Task: estimate the r²SCAN result for C on O's site next to Sr on Zr's site in monoclinic ZrO2 (space group P21/c) (charge -2, on the O site with 4 Zr at 2.15 to 2.27 Å).
Answer: Bader partial charge q on one oxygen atom lying 3.0 Å from the defect center -1.29 e, q_Bader(O) for one atom 3.1 Å from the defect center (lower of 2 distinct values at this distance) -1.36 e, Bader charge on a single O atom at 3.1 Å from the defect centre, the higher of 2 distinct values there -1.30 e, average Bader charge of 2 O atoms 3.3 Å from the defect center (lower-valued of 2 types at that distance) -1.34 e, Bader charge on a single O atom at 3.3 Å from the defect centre, the higher of 2 distinct values there -1.28 e and Bader partial charge q on one oxygen atom lying 3.5 Å from the defect center -1.34 e

Task: estimate the r²SCAN result for Cl on O's site next to Zn on Ga's site in beta-Ga2O3 (space group C2/m) (charge 0, on the O site with 3 Ga at 1.84 to 1.94 Å and the Ga site with 4 O at 1.84 to 1.87 Å).
Answer: mean Bader charge per atom for 3 O atoms lying 2.3 Å from the defect center -1.28 e, mean Bader charge per atom for 2 Ga atoms lying 3.1 Å from the defect center 1.96 e, mean Bader charge per atom for 2 O atoms lying 3.1 Å from the defect center -1.29 e, mean Bader charge per atom for 2 O atoms lying 3.3 Å from the defect center -1.29 e, Bader partial charge q on one oxygen atom lying 3.8 Å from the defect center -1.30 e and mean Bader charge per atom for 5 O atoms lying 3.9 Å from the defect center -1.31 e